CdPb₂Se₂Te(010) surface (Immm), 6.1 Å thin film by r2SCAN+rVV10+SOC (remark: doubtful: it includes the strain energy of another functional's geometry) -> specific surface energy 0.27 J/m2
PtCaSi(010) surface (Pnma), 8.7 Å thin film by SevenNet-l3i5 (machine-learned potential) -> specific surface energy 0.79 J/m2
Heusler AlRh₂Mn(110) surface, 4.2 Å thin film by PET-OMat-S (machine-learned potential) -> specific surface energy 1.95 J/m2
NbTl₂CsTe₄(001) surface (I4̄2m), 9.0 Å thin film by SevenNet-l3i5 (machine-learned potential) -> specific surface energy 0.05 J/m2
Co₂IrHf₂(100) surface (P4/mbm), 9.9 Å thin film by LDA (remark: doubtful: it includes the strain energy of another functional's geometry) -> specific surface energy 3.03 J/m2
Au₂Ti₂C(101̄1) surface (R3̄m), 7.9 Å thin film by PBEsol -> specific surface energy 1.81 J/m2
AlPdSr₂(112̄0) surface (R3m), 17.4 Å thin film by HSE06 (remark: doubtful: it includes the strain energy of another functional's geometry) -> specific surface energy 0.60 J/m2
AgPdCaSi₂(100) surface (I4̄m2), 4.2 Å thin film by rMS-RPBEl (remark: doubtful: it includes the strain energy of another functional's geometry) -> specific surface energy 0.97 J/m2
Nb2MoGe6 (C222), (001) surface, 6.7 Å film by PBEsol -> specific surface energy 1.92 J/m2
CaAl2Si2-type Mg₂BaAs₂(112̄0) surface, 11.2 Å thin film by r2SCAN+rVV10 -> specific surface energy 0.87 J/m2
AlAu₂(100) surface (Pnma), 6.8 Å thin film by HSE06 (remark: doubtful: it includes the strain energy of another functional's geometry) -> specific surface energy 1.24 J/m2
SnPtLu(101̄0) surface (P6̄2m), 19.1 Å thin film by vdW-DF2 (remark: doubtful: it includes the strain energy of another functional's geometry) -> specific surface energy 0.85 J/m2
vanadium(001) surface (Pm3̄n), 11.2 Å thin film by r²SCAN -> specific surface energy 2.84 J/m2 [experimental value: V (bcc, Im-3m): mean surface energy 2.5 J/m²]
Ni₃La₂Si₂(110) surface (C2/m), 10.4 Å thin film by r2SCAN+rVV10 -> specific surface energy 1.55 J/m2
SrZnO2 (Pnma), (010) surface, 6.6 Å film by SevenNet-0 (machine-learned potential) -> specific surface energy 0.77 J/m2
Nb3N2 (R-3c), (10-11) surface, 4.3 Å film by MACE-MPA-0 (machine-learned potential) -> specific surface energy 2.31 J/m2